Q: What does PBEsol+DMFT at 600 K give for Ni2ZrRuCl12 (nickel zirconium ruthenium chloride) (Pc)?
A: The proportion of states on the magnetic ions at that gap's poorer edge is 66 %.

Q: What does r2SCAN meta-GGA give for LiY2VN4 (P21) (no spin)?
A: The density ρ is 4.40 g/cm³ and the cohesive energy (E_coh) is 5.59 eV/atom.

Q: What does r2SCAN meta-GGA give for Mn3Co2Ge5 (manganese cobalt germanide) (P2_1/m)?
A: The ΔH_f is -0.09 eV/atom.

Task: estimate the r2SCAN meta-GGA result for Na7AgPd4Te7Se (Cm).
Answer: shear modulus of elasticity 10 GPa and Young's modulus 27 GPa

Task: estimate the r2SCAN meta-GGA result for a (100)-oriented Si4C3NF surface (Pnma).
Answer: ionization potential (IP) 7.37 eV

Q: What does r2SCAN+U give for Mg7Fe22O40 (magnesium iron oxide) (Cm)?
A: The mean atomic volume is 10.9 Å^3/atom.

Q: What does r2SCAN+U give for Cu3VO6 (copper vanadium oxide) (Cmc2_1)?
A: The calculated smallest valence-to-conduction band separation at the same k-point is 1.32 eV.

Task: estimate the r2SCAN+rVV10 result for a (010)-oriented K3TiMn2P3S surface (Cm).
Answer: surface energy 0.58 J/m²

Task: estimate the r2SCAN meta-GGA result for BaTcSiO5 (Pnnm).
Answer: ΔH_f -2.59 eV/atom

Q: What does DFT (PBEsol) give for the Ce-Fe-Be compound Ce2Fe6Be11 (R-3m) (compare: mixture)?
A: The V_0 (PBEsol) is 10.53 Å^3/atom, the PBEsol formation energy is -0.090 eV/atom and the largest magnetic moment on any atom in GGA-PBEsol is 1.01 μB.

Q: What does r2SCAN+U give for MnFeO3 (manganese iron oxide) (P-1)?
A: The net magnetization is 0.20 μ_B/atom.

Measurements on MnAl (τ (L1_0), P4/mmm) find a density of 5.2 g/cm³.
Q: What does r2SCAN meta-GGA give for τ-MnAl (P4/mmm)?
A: The density ρ is 4.90 g/cm³, the cohesive energy (E_coh) is 3.73 eV/atom and the N(E_F) is 0.362 per eV per atom.

Task: estimate the r2SCAN meta-GGA result for MgGaZrN3 (magnesium gallium zirconium nitride) (R3m).
Answer: bulk modulus K 183 GPa

Task: estimate the r2SCAN+rVV10 result for TbInSb2 (P63/mmc).
Answer: ΔH_f -0.53 eV/atom

Task: estimate the r2SCAN meta-GGA result for AlB2-type HfB2.
Answer: net magnetization 0.00 μ_B/atom

In the lab, CuAl2O4 (spinel, Fd-3m) shows a density of 4.6 g/cm³ (X-ray density).
Task: estimate the r2SCAN+U+rVV10 result for CuAl2O4 (C2/m).
Answer: density ρ 3.96 g/cm³ and energy above the convex hull of competing phases 101 meV per atom